Simulation summary

At the r²SCAN level, tetragonal Ga<sub>4</sub>Pt<sub>3</sub>IrCa<sub>2</sub> in P-4m2 shows an electric field gradient V<sub>zz</sub> at Ir of 16.6 ×10²¹ V/m² and an EFG asymmetry parameter η at the Ir site of 0.00. According to r²SCAN, hexagonal Pt<sub>6</sub>SrNaB<sub>2</sub> in P6/mmm has an electric field gradient V<sub>zz</sub> at Pt of 12.8 ×10²¹ V/m², an EFG asymmetry parameter η at the Pt site of 0.76 and an electric field gradient V<sub>zz</sub> at B of -0.14 ×10²¹ V/m². At the r²SCAN level, LaIrPH in P4/nmm shows a modulus of the iridium nuclear quadrupole coupling e²Qq/h of 167 MHz and an Ir NQR frequency ν<sub>NQR</sub> (highest line) of 83.5 MHz. At the r²SCAN with spin–orbit coupling level, Ag2Cr3SbS8 in R-3m shows a chromium orbital moment m<sub>orb</sub> for S ∥ c of -0.019 Bohr magnetons and an orbital magnetic moment of chromium with spins along the a axis of -0.019 Bohr magnetons. According to r²SCAN, monoclinic GaZnAgS<sub>3</sub> in Cm has an Ag RMS displacement per axis at 0 K of 0.053 Å, a Zn RMS displacement per axis at 0 K of 0.049 Å, a Ga RMS displacement per axis at 0 K of 0.044 Å and a S RMS displacement per axis at 0 K of 0.051 Å. According to r²SCAN+U shifted to the HSE06 gap, Ag3CoCl2F6 in P-1 has a n<sub>∞</sub> of 2.48, an electronic dielectric constant of 6.30, an index of refraction n for 589 nm light of 1.50 and a direct-transition absorption coefficient α(589 nm) of 12 per μm. According to r²SCAN+rVV10 with HSE06 band edges, Pm-3m CsPbBr3(100) on P63mc InN(11-20) (remark: this method missed its lab check) has a ΔE<sub>c</sub> (film relative to the substrate) of 1.01 eV. At the r²SCAN level, tetragonal IrRb<sub>2</sub>Br<sub>5</sub>Cl in I4mm shows a Curie temp. of 136 K, a magnetic transition temperature (MFA) of 178 K and a T<sub>CW</sub> of 178 K. According to r²SCAN with spin–orbit coupling, MnPd12Zn3 in P4/mmm has a manganese orbital moment m<sub>orb</sub> for S ∥ c of 0.015 Bohr magnetons and a m<sub>orb</sub>(Mn) for M ∥ [110] of 0.015 Bohr magnetons. According to r²SCAN, tetragonal Ga<sub>2</sub>Au<sub>2</sub>Ca in I4/mmm has an electric field gradient V<sub>zz</sub> at Au of 1.45 ×10²¹ V/m² and an EFG asymmetry parameter η at the Au site of 0.00. According to r²SCAN with HSE06 band edges, a Na<sub>Ta</sub> center in orthorhombic Ta<sub>3</sub>NaO<sub>8</sub> in Ibam (8j site at (0.24, 0.26, 0), most favorable growth conditions for the defect) has an E<sub>f</sub>(q = +4, E<sub>F</sub> = E<sub>VBM</sub>) of 1.55 eV. At the r²SCAN level, tetragonal IrMgLa<sub>2</sub>Sr in P4/mmm shows an electric field gradient V<sub>zz</sub> at Ir of -51.0 ×10²¹ V/m², an EFG asymmetry parameter η at the Ir site of 0.00, a modulus of the iridium nuclear quadrupole coupling e²Qq/h of 1006 MHz and an Ir NQR frequency ν<sub>NQR</sub> (highest line) of 503 MHz.